Computed values

Compound & Space group & System & Method & Remark & Result \\
\hline
Al$_{3}$Au$_{2}$NiZrSc$_{2}$ & Amm2, no. 38 & (010) facet, 18.7 Å thick film & optB86b-vdW & - & DOS within ~0.2 eV of E$_{F}$ 0.660 states/eV per atom \\
Ge$_{2}$SbTe$_{4}$ & C2/m, no. 12 & - & r²SCAN+SOC & - & DOS within ~0.2 eV of E$_{F}$ 0.403 states/eV per atom \\
Nb$_{3}$Hf$_{2}$C$_{2}$N$_{3}$ & C2/m, no. 12 & (100) facet, 9.2 Å thick film & PBEsol & - & DOS within ~0.2 eV of E$_{F}$ 0.541 states/eV per atom \\
CoV$_{8}$ & I4/mmm, no. 139 & (110) facet, 6.2 Å thick film & PBEsol & - & DOS within ~0.2 eV of E$_{F}$ 1.456 states/eV per atom \\
InAg$_{4}$Au & P3m1, no. 156 & (11$\bar{2}$0) facet, 8.9 Å thick film & r²SCAN & doubtful & DOS within ~0.2 eV of E$_{F}$ 0.351 states/eV per atom \\
Co$_{3}$FeGe & Cmcm, no. 63 & (001) facet, 7.9 Å thick film & HSE06 & - & DOS within ~0.2 eV of E$_{F}$ 0.238 states/eV per atom; spin polarization around the Fermi energy 17.48 %; max. atomic spin moment m$_{s}$ 3.368 μB \\
CuZn2Al & Pmmn & - & PBEsol & - & DOS within ~0.2 eV of E$_{F}$ 0.213 states/eV per atom \\
Al$_{4}$PtIr$_{3}$ & P4/mmm, no. 123 & (110) facet, 4.1 Å thick film & HISS & - & DOS within ~0.2 eV of E$_{F}$ 0.425 states/eV per atom \\
AlCu$_{4}$ & I4/m, no. 87 & (101) facet, 9.2 Å thick film & HSE06 & - & DOS within ~0.2 eV of E$_{F}$ 0.222 states/eV per atom \\
LaPdHg & P-62m & (10-10) surface, 13.4 Å film & HSE06 & - & DOS within ~0.2 eV of E$_{F}$ 0.633 states/eV per atom \\
SrScSn & P4/nmm & - & PBEsol & - & DOS within ~0.2 eV of E$_{F}$ 1.365 states/eV per atom; VRH shear modulus G 20.94 GPa; Hill Young's modulus E$_{H}$ 53.58 GPa; elastic stiffness c11 75.52 GPa; elastic stiffness c12 11.75 GPa; elastic stiffness c13 33.25 GPa \\
Ca4Zn2Al & R-3m & - & rMS-RPBEl & - & DOS within ~0.2 eV of E$_{F}$ 0.706 states/eV per atom \\
Mo$_{3}$Ti & Fm$\bar{3}$m, no. 225 & (110) facet, 4.4 Å thick film & r²SCAN & doubtful & DOS within ~0.2 eV of E$_{F}$ 1.047 states/eV per atom \\
ScGdSb & P4/nmm, no. 129 & - & rMS-RPBEl & - & DOS within ~0.2 eV of E$_{F}$ 0.638 states/eV per atom; spin polarization around the Fermi energy -32.35 %; max. atomic spin moment m$_{s}$ 7.003 μB \\
AuY$_{2}$ & Pnma, no. 62 & (001) facet, 13.3 Å thick film & PBEsol & - & DOS within ~0.2 eV of E$_{F}$ 1.096 states/eV per atom \\
ZnCoTi$_{2}$ & P4/mmm, no. 123 & (110) facet, 10.6 Å thick film & r²SCAN+rVV10 & - & DOS within ~0.2 eV of E$_{F}$ 0.781 states/eV per atom; spin polarization around the Fermi energy 36.12 %; max. atomic spin moment m$_{s}$ 1.528 μB \\
Au$_{2}$Zr & - & slab cut parallel to the (110) plane, thickness ≈ 10 Å, Ag substituted for the outermost Au & r²SCAN & - & DOS within ~0.2 eV of E$_{F}$ 0.634 states/eV per atom \\
Pt4Pd3Sb & I4/mmm & - & PBEsol & - & DOS within ~0.2 eV of E$_{F}$ 1.042 states/eV per atom; VRH shear modulus G 51.65 GPa; Hill Young's modulus E$_{H}$ 143.9 GPa; elastic stiffness c11 269.5 GPa; elastic stiffness c12 204.0 GPa; elastic stiffness c13 204.5 GPa \\
Al$_{5}$Cu$_{4}$Rh & - & slab cut parallel to the (110) plane, ~9 Å thick ({310} of the parent cubic lattice) & AM05 & - & DOS within ~0.2 eV of E$_{F}$ 0.339 states/eV per atom \\
Al$_{3}$Ni$_{2}$Pd & P4/mmm, no. 123 & (110) facet, 10.3 Å thick film & vdW-DF-cx & - & DOS within ~0.2 eV of E$_{F}$ 0.441 states/eV per atom \\
Mg2Ir2Si & P4/mbm & (100) surface, 12.2 Å film & rev-vdW-DF2 & - & DOS within ~0.2 eV of E$_{F}$ 0.422 states/eV per atom \\
Sr2Ag2In & - & (101) film, about 9 Å thick (on the ordered crystal's own axes), with Ba for the outermost Sr & rev-vdW-DF2 & - & DOS within ~0.2 eV of E$_{F}$ 0.646 states/eV per atom \\
PtIrZr$_{4}$ & P4/mcc, no. 124 & (101) facet, 8.4 Å thick film & optB88-vdW & - & DOS within ~0.2 eV of E$_{F}$ 1.149 states/eV per atom \\
FrCuAs & C2/m & - & PBEsol & - & DOS within ~0.2 eV of E$_{F}$ 0.691 states/eV per atom; VRH shear modulus G 11.02 GPa; Hill Young's modulus E$_{H}$ 28.55 GPa; Poisson's ratio (Hill) 0.296; polycrystalline longitudinal sound velocity 2.424 km/s; v$_{t}$ (polycrystal) 1.305 km/s \\